Calculated properties

(010) monoclinic GaAl2AsSb2 surface (Cm), 8.5 Å thick layer | HSE06 hybrid DFT | conduction band minimum below the vacuum level 3.91 eV
(001) monoclinic FeAsSe surface (P2_1/c), 10.8 Å thick layer | HISS | conduction band minimum below the vacuum level 4.14 eV
trigonal Nb3SBr7 (P3m1), sheet, 2L | TASK (remark: doubtful) | conduction band minimum below the vacuum level 5.87 eV
(11-20) trigonal Pb3SSe2 surface (P-3m1), 8.5 Å thick layer | HSE06@PBE | conduction band minimum below the vacuum level 3.27 eV
Ba3NF3 (P21/m), (010) surface, 6.0 Å film | r2SCAN meta-GGA | conduction band minimum below the vacuum level 1.72 eV
rhombohedral TaVMo2O11 (R3m), sheet, 2L | r2SCAN+rVV10 (remark: doubtful) | conduction band minimum below the vacuum level 7.90 eV
AlSiO3, (10-10) film, about 8 Å thick (on the ordered crystal's own axes), with S for the outermost O | mBEEF | conduction band minimum below the vacuum level 2.59 eV
ZnBi2F12, O substituting for F (site 2 of 6) in a sheet, 8.33% O | DFT-LDA (remark: doubtful) | conduction band minimum below the vacuum level 9.48 eV
(100) tetragonal ordered LaP0.2Sb0.8 surface (I4/mmm), 9.0 Å thick layer | HSE06 hybrid DFT | conduction band minimum below the vacuum level 3.46 eV
Hf2TiS5Se, neutral Se_S center (site 2 of 5) in a sheet, simulation box of 27 atoms | HSE06 hybrid DFT | conduction band minimum below the vacuum level 5.22 eV
(001) rocksalt silver monofluoride surface, 4.9 Å thick layer | rev-vdW-DF2 | conduction band minimum below the vacuum level 5.82 eV
AuTlS2 (P4/mbm), (100) surface, 11.1 Å film | HSE06 hybrid DFT | conduction band minimum below the vacuum level 4.77 eV
(110) tetragonal Al2GeS surface (I-42d), 7.9 Å thick layer | HSE06 hybrid DFT | conduction band minimum below the vacuum level 4.01 eV
VMoNbS6, sheet | HSE06 hybrid DFT | conduction band minimum below the vacuum level 5.84 eV
Mg3S2Se (Immm), (100) surface, 5.6 Å film | HSE06 hybrid DFT | conduction band minimum below the vacuum level 3.76 eV
(100) tetragonal MgZn2S3 surface (I-4m2), 5.8 Å thick layer | HSE06@PBE | conduction band minimum below the vacuum level 3.15 eV
Pb2SnSTe2 (P3m1), (11-20) surface, 11.0 Å film | r2SCAN meta-GGA | conduction band minimum below the vacuum level 3.84 eV
rhombohedral SrGe2P2 (R-3m), sheet, 2L | HSE06 hybrid DFT | conduction band minimum below the vacuum level 3.72 eV
Al3PAs2 (Cmc21), (010) surface, 10.3 Å film | DFT-LDA | conduction band minimum below the vacuum level 3.90 eV
(010) double perovskite Ca2ScOsO6 surface, 5.6 Å thick layer | DFT (PBEsol) (remark: not the ground state) | conduction band minimum below the vacuum level 3.91 eV
(100) tetragonal PbClI surface (P4/nmm), 7.1 Å thick layer | mBEEF | conduction band minimum below the vacuum level 4.13 eV
PbFI (P4/nmm), sheet, 1 layer | vdW-DF-cx | conduction band minimum below the vacuum level 4.42 eV
(110) orthorhombic MgCd2Te3 surface (Cmc2_1), 13.5 Å thick layer | DFT (PBEsol) | conduction band minimum below the vacuum level 3.80 eV
(010) orthorhombic La3ScO6 surface (Amm2), 18.7 Å thick layer | DFT (PBEsol) | conduction band minimum below the vacuum level 1.76 eV
(110) monoclinic TiTa2Se4 surface (C2/m), 13.1 Å thick layer | HSE06 hybrid DFT (remark: doubtful) | conduction band minimum below the vacuum level 4.18 eV
(100) tetragonal Rb2PdH4 surface (I4/mmm), 6.0 Å thick layer | SOGGA | conduction band minimum below the vacuum level 1.49 eV
(100) orthorhombic Cs3AuGe4 surface (Pmmn), 17.8 Å thick layer | r2SCAN meta-GGA | conduction band minimum below the vacuum level 1.95 eV
(010) monoclinic scandium dioxide surface (C2/m), 10.1 Å thick layer | EV93 | conduction band minimum below the vacuum level 1.63 eV
(001) orthorhombic MgNiO3 surface (Pnma), 4.9 Å thick layer | DFT-LDA | conduction band minimum below the vacuum level 6.02 eV
(010) monoclinic K2BaCd2Te4 surface (C2/m), 6.9 Å thick layer | HISS | conduction band minimum below the vacuum level 2.89 eV
Fr2Se, (110) film, ca. 15 Å thick, outermost francium exchanged for rubidium | DFT (PBEsol) | conduction band minimum below the vacuum level 2.16 eV
(11-20) rhombohedral LiMgH3 surface (R-3), 9.9 Å thick layer | WC | conduction band minimum below the vacuum level 2.06 eV